DFT results

Formula	Space group	Functional	Remark	Transverse wave speed cT in a polycrystalline solid [km s⁻¹]	θD from the mean sound velocity [K]
Ca2CoZnO2Se2	P3m1	PBEsol	not the ground state	2.585	329.6